Computed values

Calculations on Ba₄Ga₂HfTeO₁₂ in C2/m, monoclinic with NEVPT2 yield an E(⁴T_2) of Cr³⁺ of 1.60 eV and a Cr(III) ⁴T1(F) vertical excitation energy of 2.53 eV.